{"formula": "HfScTe4", "sg": "P2/m", "case": "two-dimensional structure, 3 ML", "xc": "rVV10", "density of states within about 0.2 eV of the Fermi level [states/eV per atom]": 0.383}
{"formula": "FeNb2S6", "sg": "C2/m", "xc": "PBEsol+DMFT", "largest lasting moment of a d shell in the paramagnet [μB]": 2.137, "largest instantaneous moment of a d shell [μB]": 2.425}